Crystal; System; Method; Remark; Quadrupole coupling C_Q of ²H [MHz]; Field-gradient asymmetry η
low-density amorphous InGaZnO₄ (5.53 g/cm³); "H atom (of a hydroxyl; nearest O at 0.983 and 1.97 Å; its O has Ga at 1.92 Å (which has 4 O), Ga at 1.92 Å (4 O)) at interstitial H (charge -1; as a hydroxyl; nearest metals Ga at 2.3 Å, Ga at 2.4 Å, Ga at 3.0 Å, Ga at 3.0 Å and Ga at 3.1 Å)"; HSE06 on r2SCAN geometries; "such values missed their lab check, which had only other elements; a learned potential made the glass; metals trap two of the electrons, and in HSE06 such forms are almost never as stable as charge +1; includes a lasting rearrangement of the glass"; 0.242; 0.10